First-principles data

clean rutile TiO₂(110), surface Ti atom (bonded to 5 O, and to N of the adsorbate; 1.2 Å below the adsorbate-free surface's top heavy atom; one of 2 alike) beside the adsorbed product of the step N2H4 → NHNH2* + H* (N2H4 dissociates at a bond to H), adsorbed at a surface density of 0.87 × 10¹⁴ per cm² | HSE06 ΔSCF on r2SCAN+rVV10 geometries (remark: its calibration, in a metal, may not carry over; the product may have lower forms; less sure for a transition metal in a compound) | Ti 2p3/2 core-level binding energy (CLBE, from the surface's pre-adsorption vacuum level, aligned to one measured peak) 463.86 eV
bare TiN(100), surface Ti atom (bonded to 5 N, and to Si of the adsorbate; level with the adsorbate-free surface's top heavy atom) beside the adsorbed product of the step SiH3(NiPr2) → SiH3* + NiPr2*, coverage 0.86 per nm² | RPBE ΔSCF on r2SCAN+rVV10 geometries (remark: its lab check passed, but had no case like this; its calibration, in a metal, may not carry over; the product may have lower forms) | Ti 2p3/2 core-level binding energy relative to E_F (calibrated against one experimental peak) 454.85 eV